Calculated properties

According to transition-state theory on r2SCAN+rVV10, one Ar atom in hydrogenated amorphous carbon (a-C:H) with 36% H (modelled as C96H54) (at one cell's bottleneck, in a ring of 21 C atoms, centred 1.32 Å from the nearest atom of the undisturbed glass, closest contact Ar to H 2.17 Å) (remark: not checked against measurements; the glass is a bond-switching model; uncertain by an order of magnitude or more; a real film may be far more permeable) has a log10 of the permeability in mol/(m s Pa) (that cell's, dilute gas, 25 °C) of -43.6, a log10 of the permeability in mol/(m s Pa) (that cell's, dilute gas, 200 °C) of -32.7 and a log10 of the permeability in mol/(m s Pa) (that cell's, dilute gas, 400 °C) of -27.1.

According to r2SCAN+rVV10, free-standing monolayer 1H-WSe2 with two Se vacancies, one in each face and as close as they can be (in a periodic sheet of 79 atoms) has a net spin moment of 0.00 μB, a radius of the widest straight channel through the sheet (to the nuclei) of 1.79 Å and a largest displacement of an atom as the defect relaxes of 0.29 Å.